compound  symmetry  functional  remark  highest optical phonon frequency at Γ [cm^-1]
Pb7Zr3O20  Cmmm  r²SCAN  without LO-TO splitting  691
tetradymite Bi2Te2S  -  r2SCAN+D4  without LO-TO splitting  204
Mg7Al22O40  Cm  r2SCAN0  without LO-TO splitting  940
Ca2SiB2O7  P-421m  r2SCANh  without LO-TO splitting  1227
rhombohedral LaAlO3  -  HSE  without LO-TO splitting  771
PbNi2V2O8  I41cd  r2SCAN+U  without LO-TO splitting  907
Ba3Al2Sb4  Pnma  HSEsol  without LO-TO splitting  330
Sr4CaO5  I4/m  PBE0  without LO-TO splitting  379
Mg3ZnO4  Cm  r²SCAN  without LO-TO splitting  555
Sr6Y2Al4O15  C2  r2SCANh  without LO-TO splitting  918
Sr3Sc4O9  R3  r2SCANh  without LO-TO splitting  743
perovskite CaTiO3  Pnma  r2SCANh  without LO-TO splitting  832
ScMo2O6  P21/c  HSE  without LO-TO splitting  817
scheelite-type AgTcO4  -  r²SCAN  without LO-TO splitting  895
Mg2HgS3  Fdd2  r2SCAN+rVV10  without LO-TO splitting  385
Sr4Ti3O10  I4/mmm  r2SCANh  without LO-TO splitting  751
CdZn3S4  Pmn21  r2SCANh  without LO-TO splitting  338
Ca2Ga2O5  Ima2  r²SCAN  without LO-TO splitting  754
MgZr2O5  Cmcm  r²SCAN  without LO-TO splitting  728
BaNb2O6  Pbam  r2SCANh  without LO-TO splitting  854
Zn2ScSbO6  R3  r2SCANh  without LO-TO splitting  680
Nd3AlO6  Cmc21  r²SCAN  without LO-TO splitting  729
Na2MgSnS4  C2  r2SCAN+rVV10  without LO-TO splitting  386
Mg3Sn2O7  Cmc21  r2SCANh  without LO-TO splitting  727
Na3Sr2SbO6  Fddd  PBE0  without LO-TO splitting  587
Ag2BeSiS4  Pc  r2SCAN+rVV10  without LO-TO splitting  564
LiNbO3-type MgSnO3  -  r²SCAN  without LO-TO splitting  699
La4Ce7O20  P-1  r²SCAN  without LO-TO splitting  588
Ca3Si9B36C  R3m  r²SCAN  without LO-TO splitting  1060
Sr3Hf2O7  Ccce  PBE0  without LO-TO splitting  826
GaAl4Sb5  Imm2  HSEsol  without LO-TO splitting  331
Mn3Ta2O8  I41/a  r2SCAN+U  without LO-TO splitting  875